First-principles data

PBEsol+DMFT predicts that Ti4IrCo (P4/mmm) has a largest lasting moment of a d shell in the paramagnet of 0.249 μB, a largest instantaneous moment of a d shell of 1.647 μB and a mass enhancement of the quasiparticles of 1.267. rSCAN gives Fe substituting for Mg in magnesium aluminum oxide (I41/amd) (1-in-4 replacement) (remark: doubtful) a theoretical widest gap near the Fermi level of 1.927 eV.